{"compound": "Nb6V3O11", "space_group": "P-3m1", "method": "r2SCAN+DMFT at 600 K with no U on the anions", "∫σ_DMFT(ω)dω/∫σ_band(ω)dω for ħω below 0.5 eV [%]": 22, "daylight transmittance of a 10 nm film of the metal from dynamical mean-field theory [%]": 39, "α_sol (flat metal surface, DMFT) [%]": 64, "optical absorption coefficient α at λ = 633 nm (DMFT) [per μm]": 28.2, "R(633 nm) from DMFT [%]": 36, "theoretical paramagnetic bandgap E_g in the dynamical mean-field theory optics calculation [eV]": 0.0}
{"compound": "AlBeNO3Si", "space_group": "P21/m", "system": "pair: Al Be", "method": "PET-MAD, in a cluster expansion on structures that the potential relaxed and DFT didn't", "remark": "or higher", "complete disordering temperature (MLIP-based cluster expansion) [K]": 4000}